Simulation summary

We ran r²SCAN molecular dynamics on a recoiling As atom in AlAs (F-43m) (bonded to 4 Al, 144-atom cell at 0 K, kicked about 3° off [-1-1-1], 3° from pointing at a bonded neighbour, on a line that passes 0.1 Å from the Al atom 2.5 Å ahead) and found that its maximum displacement of the primary knock-on atom after a recoil of 6.91 eV is 0.98 Å, its maximum displacement of the primary knock-on atom after a recoil of 8.29 eV is 1.07 Å, its maximum displacement of the primary knock-on atom after a recoil of 9.95 eV is 1.17 Å, its maximum displacement of the primary knock-on atom after a recoil of 10.9 eV is 1.23 Å and its maximum displacement of the primary knock-on atom after a recoil of 11.9 eV is 1.28 Å. When a recoiling W atom in WS2 (2H polytype, bonded to 6 S, 150-atom cell at 0 K, at r2SCAN+rVV10's lattice, kicked along [-1 0.73 0.27 -0.02], 55° from pointing at a bonded neighbour, on a line that passes 0.8 Å from the W atom 3.1 Å ahead) is calculated with r²SCAN molecular dynamics, the maximum displacement of the primary knock-on atom after a recoil of 6.91 eV is 0.87 Å, the maximum displacement of the primary knock-on atom after a recoil of 11.9 eV is 1.21 Å, the maximum displacement of the primary knock-on atom after a recoil of 17.2 eV is 1.83 Å, the maximum displacement of the primary knock-on atom after a recoil of 20.6 eV is 1.91 Å, the maximum displacement of the primary knock-on atom after a recoil of 24.8 eV is 2.01 Å and the maximum displacement of the primary knock-on atom after a recoil of 29.7 eV is 2.11 Å.